First-principles data

compound & system & method & remark & result \\
\hline
low-density a-InGaZnO$_{4}$ model with ρ = 4.75 g·cm⁻³ & O atom (neighbours Ga at 1.77 Å (which has 4 O), Zn at 2.03 Å (4 O), In at 2.14 Å (5 O)), quenched, defect-free, sample ID 3 & HSE06 ΔSCF on r2SCAN geometries & not checked against measurements; a learned potential made the glass & ΔBE(O 1s) relative to the O mean in the defect-free film -0.08 eV \\
dehydrated amorphous SiO$_{2}$ with strained, exposed Si sites and 1.4 free OH/nm² & O atom (bonded to H and O; donating an H bond to O) of intact adsorbed H2O2, adsorbed at a surface density of 0.69 × 10¹⁴ per cm² & r2SCAN ΔSCF on r2SCAN+rVV10 geometries & not checked against measurements; one small patch, and a learned potential made the glass; the surface is metastable, as it has a lower form; less sure, as electrons probably drifted into a level that the hole pulls down & O 1s binding energy shift relative to the O atom bonded to H and O in gas-phase H$_{2}$O$_{2}$ -0.76 eV; final-state (screening) part of the O 1s shift (relative to O bonded to H and O in gaseous H2O2) -1.84 eV \\